Computed values

Sc$_4$GeSe$_3$ (space group I4/mmm), neutral N in an interstitial position (N$_{\mathrm{i}}$), 32-atom cell, μ$_i$ = μ$_i$(pure element)
functional: PET-OMAD-S (machine-learned potential)
formation energy: 0.16 eV

Y$_2$Ru$_3$CoSi$_4$ (space group P$\bar{4}$m2), neutral Ru-site vacancy (V$_{\mathrm{Ru}}$) (site 2 of 3), 30-atom cell, μ$_i$ = μ$_i$(pure element)
functional: r2SCAN+rVV10
formation energy: 2.51 eV

Sb3Te2S (space group P-3m1), neutral Te vacancy (site 1 of 2), 48-atom cell, from the pure elements
functional: SCAN+rVV10
remark: doubtful: it includes the strain energy of another functional's geometry
formation energy: 1.64 eV

KRuTeO$_6$ (space group P312), neutral O-site vacancy (V$_{\mathrm{O}}$), 27-atom cell, μ$_i$ = μ$_i$(pure element)
functional: PBEsol
remark: not the ground state; doubtful: the cell isn't fully relaxed
formation energy: 1.77 eV

VPd$_2$Au$_2$ (space group I4/mmm), neutral vanadium antisite on the Au site, 25-atom cell, μ$_i$ = μ$_i$(pure element)
functional: r2SCAN
formation energy: -0.55 eV

α-NbO$_2$, neutral H in an interstitial position (H$_{\mathrm{i}}$), supercell of 48 atoms, under oxygen-rich conditions
functional: optB88-vdW
remark: doubtful: it includes the strain energy of another functional's geometry
formation energy: 0.88 eV

Ru$_5$CoAl$_6$ (space group P4/mmm), neutral Ru-site vacancy (V$_{\mathrm{Ru}}$) (site 3 of 3), 24-atom cell, μ$_i$ = μ$_i$(pure element)
functional: LDA
remark: doubtful: it includes the strain energy of another functional's geometry
formation energy: 1.46 eV

Ti$_4$Zn (space group I4/mmm), neutral Ti-site vacancy (V$_{\mathrm{Ti}}$) (next to 8 Ti and 4 Zn), supercell of 25 atoms, under titanium-rich conditions
functional: PBEsol
formation energy: 2.04 eV

IrPdZnSn (space group I$\bar{4}$m2), neutral Zn antisite on the Ir site (Zn$_{\mathrm{Ir}}$), 32-atom cell, μ$_i$ = μ$_i$(pure element)
functional: HSE06
remark: doubtful: it includes the strain energy of another functional's geometry
formation energy: 1.38 eV

PuCl$_3$ (space group P6$_3$/m), neutral Pu-site vacancy (V$_{\mathrm{Pu}}$), supercell of 24 atoms, under chlorine-rich conditions
functional: MACE-MPA-0 (machine-learned potential)
formation energy: -1.58 eV

HgI2, neutral Hg vacancy in a sheet, 24-atom cell, Hg-rich
functional: r2SCAN+rVV10
formation energy: 1.45 eV

ordered Ta$_{0.2}$Nb$_{0.8}$W (space group P4/mmm), neutral W-site vacancy (V$_{\mathrm{W}}$) (site 1 of 3), 40-atom cell, μ$_i$ = μ$_i$(pure element)
functional: PBEsol
formation energy: 3.10 eV

Ca2PtAl3 (space group R-3m), neutral C interstitial, 24-atom cell, from the pure elements
functional: optB86b-vdW
remark: doubtful: it includes the strain energy of another functional's geometry
formation energy: 2.10 eV

AgInSn (space group P2/m), neutral In-site vacancy (V$_{\mathrm{In}}$), 24-atom cell, μ$_i$ = μ$_i$(pure element)
functional: HSE06
remark: doubtful: it includes the strain energy of another functional's geometry
formation energy: 0.66 eV

VMo$_3$Ge$_5$Si$_3$ (space group Pm), neutral Si-site vacancy (v$_{\mathrm{Si}}$) (next to 3 Ge, 4 Mo, 2 Si and 1 V), 24-atom cell, μ$_i$ = μ$_i$(pure element)
functional: LDA
remark: doubtful: it includes the strain energy of another functional's geometry
formation energy: 3.91 eV

MgCdZn2O4 (space group I-4), neutral Zn vacancy (site 1 of 2), 32-atom cell, from the pure elements
functional: r2SCAN+rVV10
remark: doubtful: it includes the strain energy of another functional's geometry
formation energy: 6.20 eV

Sn$_4$PtS$_{10}$ (space group P$\bar{3}$m1), neutral Pt antisite on the Sn site (Pt$_{\mathrm{Sn}}$) (site 2 of 2), 45-atom cell, μ$_i$ = μ$_i$(pure element)
functional: PET-OMat-S+D3(BJ) (machine-learned potential)
formation energy: 0.02 eV

Na$_2$NiVF$_7$ (space group Imma), neutral vanadium antisite on the Ni site, 44-atom cell, μ$_i$ = μ$_i$(pure element)
functional: HSE06
remark: not the ground state; doubtful: two programs disagree under PBEsol
formation energy: -2.22 eV

ZrTeS4, neutral Te vacancy in a sheet, 36-atom cell, from the pure elements
functional: r2SCAN
formation energy: 3.19 eV

TiCoSi (space group P4/nmm), neutral Si-on-Co antisite, 24-atom cell, from the pure elements
functional: LDA
remark: doubtful: it includes the strain energy of another functional's geometry
formation energy: 0.45 eV

ordered YCuGe$_{0.5}$Sn$_{0.5}$ (space group P3m1), neutral Sn-site vacancy (V$_{\mathrm{Sn}}$), 24-atom cell, μ$_i$ = μ$_i$(pure element)
functional: AM05
remark: doubtful: it includes the strain energy of another functional's geometry
formation energy: 3.18 eV

Ge$_9$C (space group Cm), neutral H in an interstitial position (H$_{\mathrm{i}}$), supercell of 30 atoms, under germanium-rich conditions
functional: LDA
remark: doubtful: it includes the strain energy of another functional's geometry
formation energy: -1.02 eV

Sr2Zn2Sb2O (space group P63/mmc), neutral Sr interstitial, 42-atom cell, from the pure elements
functional: PBEsol
remark: doubtful
formation energy: 1.61 eV

HfAt$_4$ (space group P$\bar{1}$), neutral Hf-site vacancy (V$_{\mathrm{Hf}}$), supercell of 30 atoms, under hafnium-rich conditions
functional: PBEsol
remark: doubtful: it includes the strain energy of another functional's geometry
formation energy: 3.89 eV

Y$_2$ZrPd$_9$ (space group P4/mmm), neutral Pd-site vacancy (V$_{\mathrm{Pd}}$) (site 2 of 4), 24-atom cell, μ$_i$ = μ$_i$(pure element)
functional: r2SCAN
formation energy: 1.58 eV

Cu3NbSe3Te (space group R3m), neutral Se-on-Te antisite, 32-atom cell, from the pure elements
functional: MACE-MPA-0 (machine-learned potential)
formation energy: -0.37 eV

SrCd2Ge2 (space group I4/mmm), neutral Cd-on-Ge antisite, 25-atom cell, from the pure elements
functional: HSE06
remark: doubtful: it includes the strain energy of another functional's geometry
formation energy: -0.19 eV

Pb4SnS4Se (space group C2/m), neutral O interstitial, 30-atom cell, from the pure elements
functional: MACE-MPA-0 (machine-learned potential)
formation energy: -0.74 eV

ordered Cd$_{0.8}$Hg$_{0.2}$S$_{0.6}$Te$_{0.4}$ (space group Cm), neutral Te-site vacancy (V$_{\mathrm{Te}}$) (site 1 of 2), 30-atom cell, μ$_i$ = μ$_i$(pure element)
functional: r2SCAN
formation energy: 2.11 eV

HfZrCGe (space group P-6m2), neutral Zr-on-Ge antisite (next to 6 Hf), 32-atom cell, from the pure elements
functional: PET-MAD-S 1.6 (machine-learned potential)
formation energy: 2.71 eV

In$_6$PAs$_4$Sb (space group P3m1), neutral In-site vacancy (V$_{\mathrm{In}}$) (site 5 of 6), 36-atom cell, μ$_i$ = μ$_i$(pure element)
functional: r2SCAN+D3(BJ)-ATM
formation energy: 2.16 eV

Ti$_2$NbIn (space group P4/mmm), neutral Ti-site vacancy (V$_{\mathrm{Ti}}$), 32-atom cell, μ$_i$ = μ$_i$(pure element)
functional: r2SCAN+D3(BJ)-ATM+SOC
formation energy: 2.67 eV